Calculated properties

HSE06 hybrid DFT run on orthorhombic Li5NBr2 [Immm], +3.38% shear strain between [010] and [100] finished: lowest optical phonon at the zone centre (negative if imaginary) = 76.15 cm⁻¹
r2SCAN meta-GGA run on orthorhombic yttrium orthotantalate [Cmc2_1] (remark: doubtful) finished: electron effective mass = 1.60 electron masses
HSE06 hybrid DFT run on trigonal Ba3Se2Te [P-3m1] finished: computed band gap = 2.35 eV
r2SCAN+rVV10 run on Ag2ZnPbS4 [I-4], -1.5% biaxial strain in the (001) plane, other dimensions held finished: energy relative to the unstrained cell = 4.559 meV/atom, mean in-plane stress, positive in tension = -2.161 GPa
M06-2X run on Mg2HgZnTe3S [Cm] finished: computed band gap = 4.10 eV
DFT (PBEsol) run on Al3BN2P2 [P-4m2] finished: bulk modulus = 152 GPa
N12 run on tetragonal lithium aluminum iodide [I-4] (remark: doubtful: it relaxed to a cell whose proportions differ from the given one's by over 8%) finished: formation energy = -0.82 eV per atom
MACE-MPA-0 (machine-learned potential) run on monoclinic barium tantalum niobium oxide (BaTaNbO6) [Cm] finished: bulk modulus = 81 GPa
DFT (PBEsol) run on SnPbSi2O8 [P2/m] finished: hole mass (harmonic mean over directions) = 1.476 m_e, shear modulus (Hill average) = 105.3 GPa, Young's modulus (Hill average) = 272.6 GPa, Poisson's ratio (Hill average) = 0.294, longitudinal speed of sound in a polycrystal = 7.276 km/s
rVV10 run on monoclinic Sc3BiSeTe5 [Cm], +1% biaxial strain in the (100) plane finished: lowest optical phonon at the zone centre (negative if imaginary) = 41.17 cm⁻¹
DFT (PBEsol) run on tetragonal tungsten niobium silicide (W3NbSi8) [P4/mmm] (remark: without LO-TO splitting) finished: highest zone-center phonon = 440 cm⁻¹
DFT (PBEsol) run on LiAuP2 [Cm] finished: lattice constant a = 10.46 Å, lattice constant b = 3.219 Å, lattice constant c = 4.640 Å, density = 6.098 g/cm³, mean distance to the nearest neighbour = 2.314 Å, β of the conventional cell = 112.0 °
DFT (PBEsol) run on rhombohedral BePb4SSe4 [R3m] finished: electron effective mass = 0.54 electron masses
DFT-LDA run on trigonal discandium carbide [P-3m1] finished: density of states within about 0.2 eV of the Fermi level = 0.936 states/eV per atom, mean Fermi velocity = 2.093 10⁵ m/s
AFQMC run on orthorhombic strontium cadmium oxide (Sr2CdO3) [Immm] finished: cohesive energy = 4.524 eV/atom
DFT (PBEsol) run on Sc4HfTiIr6 [C2/m], +0.5% biaxial strain in the (100) plane (remark: without LO-TO splitting) finished: highest zone-center phonon = 293 cm⁻¹
HSE06 hybrid DFT run on cubic intermetallic NiAlSn [F-43m] finished: volume = 17.0 Å³ per atom
evGW0@r2SCAN run on wurtzite beryllium selenide [P6_3mc] finished: computed band gap = 4.54 eV; vs experimental value: BeSe (F-43m): band gap = 4.2 eV
r2SCAN meta-GGA run on rhombohedral intermetallic SrNi2Al [R-3m] finished: resistivity times mean free path, ρλ (in the basal plane) = 9.189 10⁻¹⁶ Ω m², resistivity times mean free path, ρλ (along c) = 59.64 10⁻¹⁶ Ω m²
TM run on NiAsTe [Pmn21], on the lattice of NiAsSe finished: computed band gap = 0.00 eV
HSE06 hybrid DFT run on monoclinic Ba4SrAu2S7O [Cm], +3% biaxial strain in the (100) plane, other dimensions held finished: lowest optical phonon at the zone centre (negative if imaginary) = 39.23 cm⁻¹
HSE06 hybrid DFT run on tetragonal ZnBeSi2As4 [I-4] finished: computed band gap = 1.76 eV
N12 run on ScInO3 [Pnma] finished: formation energy = -2.40 eV per atom
HSE06 hybrid DFT run on rutile stannic oxide, +1.6% uniaxial strain along [110] (remark: without LO-TO splitting) finished: highest zone-center phonon = 762 cm⁻¹; vs experimental value: unstrained SnO2 (rutile, P42/mnm): highest zone-centre phonon = 782 cm⁻¹ (single crystal, B2g, Raman active)
DFT (PBEsol) run on monoclinic rubidium lithium thorium oxide (Rb2Li2ThO4) [C2/m], +2.25% biaxial strain in the (010) plane, other dimensions held finished: lowest optical phonon at the zone centre (negative if imaginary) = 34.08 cm⁻¹, mean electronic relative permittivity = 3.435, long-wavelength refractive index (mean over directions) = 1.853
HSE06 hybrid DFT run on tetragonal lanthanum titanium silicide (LaTiSi) [P4/nmm] (remark: doubtful: it includes the strain energy of another functional's geometry) finished: formation energy = -0.63 eV per atom
DFT-LDA run on tetragonal intermetallic FeIr3 [I4/mmm] finished: magnetic moment = 0.57 μB per atom
r2SCAN+D3(BJ) run on 2H-SnS2 [P-3m1], +2.4% uniaxial strain along [11-20], other dimensions held finished: lowest optical phonon at the zone centre (negative if imaginary) = 195.0 cm⁻¹
r2SCAN meta-GGA run on IrN2 [P21/c], +2.4% uniaxial strain along [010], other dimensions held (remark: without LO-TO splitting) finished: highest zone-center phonon = 863 cm⁻¹
DFT (PBEsol) run on tetragonal intermetallic LuAu2In2 [I4/mmm] (remark: doubtful: the cell is unstable against strain in DFT) finished: elastic constant C11 = 84.70 GPa, elastic constant C12 = 128.1 GPa, elastic constant C13 = 71.07 GPa, elastic constant C33 = 171.5 GPa, elastic constant C44 = 9.44 GPa
HSE06 hybrid DFT run on MnHfH6 [R-3m] finished: computed band gap = 0.00 eV
HSE06 hybrid DFT run on tetragonal AlBP2 [P-4m2], on the lattice of AlBAs2 finished: lowest optical phonon at the zone centre (negative if imaginary) = 135.1 cm⁻¹